Calculated properties

With r²SCAN+rVV10 shifted to the HSE06 gap, we obtain for Bi2YTl3S6 in C2/m a computed onset–gap separation (E_onset − E_gap) of 0.60 eV, a threshold energy for direct absorption of 10 per micrometer of 2.55 eV, an optical absorption coefficient for vertical transitions at a wavelength of 589 nm of 0.87 per μm and an ideal PCE at 0.5 μm absorber thickness (direct transitions only) of 13.7 %.
With r²SCAN+rVV10 shifted to the HSE06 gap, we obtain for NdLa2Na3Te6 in C2/m (remark: 4f levels left out) a computed onset–gap separation (E_onset − E_gap) of 0.79 eV, a threshold energy for direct absorption of 10 per micrometer of 2.78 eV, an optical absorption coefficient for vertical transitions at a wavelength of 589 nm of 0.00 per μm and an ideal PCE at 0.5 μm absorber thickness (direct transitions only) of 5.9 %.
Calculations on NbTe3O9 in Cc with r²SCAN shifted to the HSE06 gap yield a computed onset–gap separation (E_onset − E_gap) of 0.01 eV, a threshold energy for direct absorption of 10 per micrometer of 1.72 eV, an optical absorption coefficient for vertical transitions at a wavelength of 589 nm of 0.00 per μm and an ideal PCE at 0.5 μm absorber thickness (direct transitions only) of 22.9 %.
Calculations on AuLa3S6 in P-1 with r²SCAN+rVV10 shifted to the HSE06 gap yield a computed onset–gap separation (E_onset − E_gap) of 0.22 eV, a threshold energy for direct absorption of 10 per micrometer of 2.29 eV, an optical absorption coefficient for vertical transitions at a wavelength of 589 nm of 5.5 per μm and an ideal PCE at 0.5 μm absorber thickness (direct transitions only) of 21.6 %.